Within HSE06+D3, a sheet of ZrS2Br2 (C2/m) (2 layers) is found to have an electron affinity of 4.30 eV. Within PBEsol, the (010) ferrous pyrophosphate surface (P2₁/c) (slab thickness = 4.9 Å) is found to have an electron affinity of 4.63 eV. the (001) CsI₄ surface (P2₁/c) (slab thickness = 10.2 Å) was studied in HSE06, where its electron affinity equals 3.39 eV. Within r2SCAN+D3(BJ)-ATM, the (010) In₂B₂PAs₃ surface (Cm) (slab thickness = 5.6 Å) is found to have an electron affinity of 4.86 eV. Within HSE06, the (010) PbSnSTe surface (P2₁/m) (slab thickness = 4.3 Å) is found to have an electron affinity of 3.27 eV. the (001) orthorhombic CsO₄I surface (slab thickness = 7.2 Å) was studied in r2SCAN+rVV10, where its electron affinity equals 4.24 eV. Within HSE06+D3(BJ), a 2D form of Hf₂Pt₃S₇Se₃ (Cm) (2 ML) (remark: doubtful) is found to have an electron affinity of 4.55 eV. the (100) RaSr₂F₆ surface (I4/mmm) (slab thickness = 6.3 Å) was studied in HLE16, where its electron affinity equals 1.24 eV. The (110) surface of RbSnCl2I (P-1) (13.8 Å film) was studied in HLE16, where its electron affinity equals 4.07 eV. The (100) surface of Mg2Zn3S5 (Imm2) (3.9 Å film) was studied in HSE06, where its electron affinity equals 2.85 eV. A sheet of Sb2STe2 was studied in HISS+SOC (remark: doubtful), where its electron affinity equals 4.52 eV. the (100) HfWO₄ surface (P4/nmm) (slab thickness = 3.5 Å) was studied in PBEsol, where its electron affinity equals 3.58 eV. A 2D form of ZrSSe (Pmn2₁) (1-layer-thick film) was studied in r2SCAN+D3(BJ), where its electron affinity equals 5.18 eV. The Al_Ga defect (next to 1 Ga, 1 S and 2 Te) in a sheet of Ga₃TeSeS (dopant: Al, 5.56%) was studied in r²SCAN (remark: doubtful), where its electron affinity equals 3.59 eV. Within r²SCAN, the (100) high-pressure uranium trioxide surface (slab thickness = 5.2 Å) is found to have an electron affinity of 5.70 eV. Within r²SCAN, the (110) CdSn₄Te₅ surface (I4/mmm) (slab thickness = 9.4 Å) is found to have an electron affinity of 4.05 eV. A 2D form of InSb₅Se₄Te₅ (Cm) (1-layer-thick film) was studied in TASK (remark: doubtful), where its electron affinity equals 3.95 eV. Within LDA, the (100) Na₂AgAsS₄ surface (I4̄) (slab thickness = 10.5 Å) is found to have an electron affinity of 4.31 eV. Within MS-PBEl, the (010) RhSbO₄ surface (P2₁/c) (slab thickness = 6.9 Å) is found to have an electron affinity of 5.54 eV. the (112̄0) SrAlSiH surface (P3m1) (slab thickness = 4.2 Å) was studied in HSEsol, where its electron affinity equals 3.01 eV. Within PBEsol, the (112̄0) wurtzite aluminum phosphide surface (slab thickness = 3.9 Å) is found to have an electron affinity of 3.85 eV. The (010) surface of Sr2Cu2HfSe5 (C2/m) (8.0 Å film) was studied in optPBE-vdW, where its electron affinity equals 3.46 eV. A 2D form of SbSeO was studied in r²SCAN, where its electron affinity equals 3.52 eV. The (010) surface of Sr2HfBiO6 (P21/c) (11.9 Å film) was studied in HSE06, where its electron affinity equals 3.43 eV. the (101) Cs₃Au₂Br surface (P4/mmm) (slab thickness = 8.0 Å) was studied in r²SCAN, where its electron affinity equals 1.45 eV. Within HSE06, the (11-20) surface of InCrO2 (R-3m) (6.0 Å film) is found to have an electron affinity of 3.72 eV. Within HSE06, the (010) In₄GaPAs₄ surface (Cm) (slab thickness = 4.2 Å) is found to have an electron affinity of 3.33 eV. the (010) barite-type potassium tetrafluoroborate surface (slab thickness = 8.2 Å) was studied in PBEsol, where its electron affinity equals 1.39 eV. Within HISS, the (100) MgAc₂O₄ surface (I4/mmm) (slab thickness = 5.9 Å) is found to have an electron affinity of 1.64 eV. Within LDA, the (101̄0) Ba₂Pd₆SiAs surface (R3̄m) (slab thickness = 7.7 Å) is found to have an electron affinity of 3.43 eV. Within r2SCAN+D3(BJ), a 2D form of InGaSe₂ (Imm2) (2 ML) is found to have an electron affinity of 4.18 eV. Within LDA, the (110) surface of SnSi3C2Ge2 (Fmm2) (9.8 Å film) is found to have an electron affinity of 4.56 eV.